Calculated properties

We ran DFT (r2SCAN) on Sr2AlInSn3 intermetallic [Cm] ((1+1) SL) and found that its mean distance from In to its 9 nearest neighbours is 3.329 Å and its mean distance from Al to its 9 nearest neighbours is 3.199 Å.